Crystal, System, Functional, Remark, Stable charge state across the GaN band gap [e]
interstitial H near the interface of SiO2 on the polar faces of GaN, "0.1 Å into the amorphous SiO2 from interface 2, the N face, (000-1), of GaN against SiO2, bonded to 1 N at charge +1, bonded to 1 Si at charge -1", hybrid DFT (HSE06), one site in one model; shallow levels aren't counted, 1